Task: estimate the AM05 result for monoclinic TaNbN2 (Pc, monoclinic).
Answer: formation energy -1.4 eV/atom

Task: estimate the SevenNet-l3i5 (machine-learned potential) result for a neutral Mg vacancy in MgGaAlO4 (Imma) (28-atom cell, from the pure elements).
Answer: formation energy 8.4 eV

Q: What does PBE give for a sheet of AlGaN2?
A: The electron affinity is 2.7 eV.

Task: estimate the LAK result for the (11-20) surface of Al2AsP (P3m1) (7.9 Å film).
Answer: ionization potential 6.0 eV

Q: What does PBEsol give for the (001) surface of Ti3O5 (Cmcm) (5.0 Å film)?
A: The electron affinity is 4.0 eV.

Q: What does LDA give for a 2D sheet of monoclinic LiBiCl4 (C2/m, monoclinic) (1-layer slab)?
A: The electron affinity is 4.8 eV.

Q: What does PBEsol give for a sulfur substitutional on nitrogen (S_N) (next to 3 Ru and 3 Ti) in trigonal RuZrTiN3 (P3m1, trigonal) (S doping level: 16.7%)?
A: The lattice constant a is 3.190 Å, the lattice constant c is 7.697 Å, the mean distance from the doped site to its 6 nearest neighbours is 2.690 Å and the change in volume per atom is 11.41 %.

Q: What does r2SCAN give for monoclinic Mg4ZnS5(100) surface (C2/m, monoclinic) (d_slab = 10.6 Å)?
A: The ionization potential is 5.1 eV.

Task: estimate the PBE+D3(BJ) result for a neutral gallium vacancy (V_Ga) in β-GaS (P63/mmc, hexagonal) (32-site supercell).
Answer: net spin moment of the cell 1 μB and largest spin moment on one atom 0.085 μB

Task: estimate the HSE06 result for rhombohedral CdHgS2 (R3m, rhombohedral).
Answer: calculated smallest direct gap 1.063 eV

Task: estimate the PBE+U result for a nitrogen substitutional on oxygen (N_O) in cubic Ba2ZnMoO6 (Fm-3m, cubic) (substitution level 1/24) (remark: doubtful).
Answer: net spin moment of the cell 1 μB

Task: estimate the r2SCAN result for the (11-20) surface of InAlP2 (P3m1) (10.0 Å film).
Answer: surface energy 0.7 J/m2